Simulation summary

tetragonal Mg1 Si3 Sr2 Zn4 (P-4m2) by DFT-HSE06 => DOS near EF (about ±0.4 eV) 0.201 states/eV per atom
rhombohedral Bi3 La8 Sn1 Te4 (R-3m) by TM => DOS near EF (about ±0.4 eV) 0.430 states/eV per atom